First-principles data

Compound & Symmetry & Case & expt. & Theory & Remark & Result \\
\hline
brookite (O2Ti) & - & +6.75% [010]/[001] shear strain & unstrained O2Ti (anatase, I41/amd): hole mass 0.8 m_e (298 K) & SCAN & - & harmonic mean of the directional hole effective masses 1.672 m0 \\
Al3InN4 & Pm & +1% biaxial strain parallel to (001) & - & MACE-MPA-0+D3(BJ) (machine-learned potential) & - & E_strain 2.458 meV per atom; average in-plane stress (tensile positive) 3.360 GPa \\
HgPb3Se4 & P1 & - & - & GFN1-xTB (tight binding) & doubtful; without LO-TO splitting & ω_max(Γ) 191 1/cm \\
FSbYbZn & P4/nmm & - & - & r²SCAN & - & V/N 19.0 Å³/atom \\
ReS2Te2W & Cm & at 2 gigapascals & - & rVV10 & - & V/N 21.6 Å³/atom \\
GeSi5 & P-3m1 & -1% uniaxial strain along [0001] & - & r²SCAN & - & ⟨ε⊥⟩ 0.164 % \\
CMo2N3Nb2 & P3m1 & +1.2% strain applied along the [0001] axis & - & r2SCAN+rVV10 & - & electronic DOS in a window of about ±0.2 eV centered on the Fermi energy 0.343 states/eV per atom \\
LaZnAlGaPb & P4mm & - & - & r²SCAN & - & theoretical density 7.373 g/cm3; mean nearest-neighbor separation 2.742 Å; a-axis length 4.463 Å; c-axis lattice parameter 22.98 Å; mean Pb-site bond distance (CN = 5) 2.858 Å \\